Computed values

PBEsol on HSE06 geometries run on monoclinic hafnia [P21/c, #14], complex formed by a fluorine substitutional on oxygen and an yttrium substitutional on hafnium, charge -1, spin 1/2, on the O site with 3 Hf at a mean 2.08 Å, about C1 symmetry, nucleus: F with 2 Hf at 2.16 to 2.22 Å, 1 Y at 2.24 Å and 1 O at 2.47 Å, part of the defect, 2.16 Å from the atom with the most spin (remark: in a test radical the isotropic part was over 25% off the all-electron value) finished: isotropic part of the fluorine-19 hyperfine coupling = 9.60 MHz, anisotropic ¹⁹F hyperfine constant b (A∥ = a + 2b) = 5.68 MHz